tetragonal SrLa₂Cu (P4mm, No. 99) by PBEsol -> incompressibility 28 GPa
Sn3SiGe3C3 (Cm) by MACE-MPA-0 (machine-learned potential) -> incompressibility 79 GPa